Within PET-OMAD-S (machine-learned potential), rhombohedral Al₅B₂P₇ [R3m, No. 160] is found to have a VRH shear modulus G of 48.87 GPa, a Young's modulus (Voigt–Reuss–Hill average) of 125.1 GPa, an elastic tensor component C11 of 154.6 GPa, an elastic tensor component C12 of 58.68 GPa, an elastic tensor component C13 of 55.33 GPa and an elastic tensor component C33 of 210.1 GPa.

orthorhombic Pb₄SSe₂Te [Pmmm, No. 47] was studied in DFT-LDA, where its VRH shear modulus G equals 32.68 GPa, its Young's modulus (Voigt–Reuss–Hill average) equals 82.52 GPa, its ν_H equals 0.263, its longitudinal acoustic velocity (polycrystalline average) equals 3.431 km/s, its polycrystalline transverse sound velocity equals 1.947 km/s and its θ_D^el equals 213.3 K.

Within DFT-LDA, rock-salt SeSn [Fm3̄m, No. 225] is found to have a VRH shear modulus G of 36.44 GPa, a Young's modulus (Voigt–Reuss–Hill average) of 90.83 GPa, a ν_H of 0.246, a longitudinal acoustic velocity (polycrystalline average) of 4.111 km/s, a polycrystalline transverse sound velocity of 2.385 km/s and a θ_D^el of 267.3 K. In experiments on SeSn (Pnma), the shear modulus is 9.7 GPa (ultrasonic pulse echo), the longitudinal speed of sound is 2.73 km/s (ultrasonic pulse echo), the transverse speed of sound is 1250 m/s, or 1.25 km/s (ultrasonic pulse echo) and the Debye temperature is 141 K (from elastic constants, ultrasonic pulse echo). In experiments on SeSn (α, Pnma), the Young's modulus is 39 GPa and the Poisson's ratio is 0.22.

rhombohedral Na₂O₆SnTe [R3̄, No. 148] was studied in GGA-PBEsol, where its VRH shear modulus G equals 71.29 GPa, its Young's modulus (Voigt–Reuss–Hill average) equals 182.8 GPa, its elastic tensor component C11 equals 261.5 GPa, its elastic tensor component C12 equals 91.11 GPa and its elastic tensor component C13 equals 82.49 GPa.

Within MACE-MPA-0+D3(BJ) (machine-learned potential), trigonal ordered In₀.₅Ga₀.₅Sb [P3m1, No. 156] is found to have a VRH shear modulus G of 21.41 GPa, a Young's modulus (Voigt–Reuss–Hill average) of 55.98 GPa, an elastic tensor component C11 of 77.37 GPa, an elastic tensor component C12 of 38.72 GPa, an elastic tensor component C13 of 27.07 GPa and an elastic tensor component C33 of 94.72 GPa.

tetragonal BaO2 [I4/mmm] was studied in GGA-PBE, where its VRH shear modulus G equals 34.93 GPa, its Young's modulus (Voigt–Reuss–Hill average) equals 89.28 GPa, its elastic tensor component C11 equals 126.9 GPa, its elastic tensor component C12 equals 55.23 GPa and its elastic tensor component C13 equals 33.60 GPa.

Within PET-MAD-S 1.6 (machine-learned potential), cubic InP₄Y₃ [Pm3̄m, No. 221] is found to have a VRH shear modulus G of 44.11 GPa, a Young's modulus (Voigt–Reuss–Hill average) of 111.2 GPa, an elastic tensor component C11 of 181.2 GPa, an elastic tensor component C12 of 25.68 GPa, an elastic tensor component C44 of 29.61 GPa and a ν_H of 0.261.

monoclinic Al₂CaGa₂ [C2/m, No. 12] was studied in SevenNet-l3i5 (machine-learned potential), where its VRH shear modulus G equals 12.05 GPa and its Young's modulus (Voigt–Reuss–Hill average) equals 33.70 GPa.